{"formula": "gaseous AlBr3(PH3)", "xc": "PBE0-D3(BJ)", "d_Al-Br (central atom-ligand bond) [Å]": 2.266, "d_Al-P (central atom-ligand bond) [Å]": 2.465, "intrinsic atomic orbital (IAO) charge of the central Al atom [e]": 0.67, "QTAIM charge on the central Al [e]": 2.33}
{"formula": "an intermediate of the gas-phase ligand exchange TiBr4 + AlH3 → TiHBr3 + AlH2Br", "case": "singlet, with both the old and the new bonds", "xc": "ωB97X-D3(BJ)", "distance between the Al and Br atoms that become bonded in the reaction [Å]": 2.42, "MBO(Al–Br) for the bond formed during the reaction": 0.61}
{"formula": "association complex formed by NbBr5 and AlH(CH3)2 in the gas phase before they exchange ligands to yield NbHBr4 and Al(CH3)2Br", "case": "singlet spin state", "xc": "ωB97X-D3(BJ)", "distance between the Al and Br atoms that become bonded in the reaction [Å]": 2.68, "MBO(Al–Br) for the bond formed during the reaction": 0.30}
{"formula": "gaseous AlHBr2", "xc": "PBE0-D3(BJ)", "aluminum-bromine bond length (central atom to ligand atom) [Å]": 2.237, "aluminum-hydrogen bond length (central atom to ligand atom) [Å]": 1.564, "intrinsic atomic orbital charge of the central Al atom [e]": 0.81, "q_Bader of the central Al [e]": 2.27}
{"formula": "product complex of the gas-phase ligand exchange TiBr4 + Al(N(CH3)2)3 → Ti(N(CH3)2)Br3 + Al(N(CH3)2)2Br", "case": "singlet spin state", "xc": "ωB97X-D3(BJ)", "distance between the Al and Br atoms that become bonded in the reaction [Å]": 2.29, "MBO(Al–Br) for the bond formed during the reaction": 1.11}
{"formula": "post-reaction complex for the gas-phase ligand metathesis MoO2Br2 + Al(C2H5)3 → MoO2(C2H5)Br + Al(C2H5)2Br", "case": "singlet spin state", "xc": "ωB97X-D3(BJ)", "distance between the Al and Br atoms that become bonded in the reaction [Å]": 2.44, "MBO(Al–Br) for the bond formed during the reaction": 0.57}
{"formula": "post-reaction complex for the gas-phase ligand metathesis NbBr5 + Al(CH3)3 → Nb(CH3)Br4 + Al(CH3)2Br", "case": "singlet spin state", "xc": "ωB97X-D3(BJ)", "distance between the Al and Br atoms that become bonded in the reaction [Å]": 2.41, "MBO(Al–Br) for the bond formed during the reaction": 0.62}
{"formula": "association complex formed by TaBr5 and AlI3 in the gas phase before they exchange ligands to yield TaBr4I and AlBrI2", "case": "singlet spin state", "xc": "ωB97X-D3(BJ)", "distance between the Al and Br atoms that become bonded in the reaction [Å]": 2.52, "MBO(Al–Br) for the bond formed during the reaction": 0.56}